Simulation summary

At the SevenNet-0 (machine-learned potential) level, a neutral P vacancy (site 1 of 4) in orthorhombic Ga<sub>4</sub>Al<sub>3</sub>P<sub>7</sub> [No. 44] (28 atoms per supercell, pure elements as reference) shows an energy of formation of 3.02 eV.

According to r²SCAN+D3(BJ), a neutral B vacancy in hexagonal ScAl<sub>2</sub>B<sub>6</sub> [No. 191] (54 atoms per supercell, pure elements as reference) has an energy of formation of 2.69 eV.

According to r²SCAN+rVV10, neutral Sb on the Pd site in tetragonal LaPdNiSb<sub>2</sub> [No. 129] (30 atoms per supercell, pure elements as reference) has an energy of formation of 2.58 eV.

According to r²SCAN+D3(BJ)-ATM, a neutral Pt vacancy (site 2 of 3) in trigonal ZrSnPt<sub>3</sub>Se<sub>10</sub> [No. 156] (45 atoms per supercell, pure elements as reference) has an energy of formation of 4.14 eV.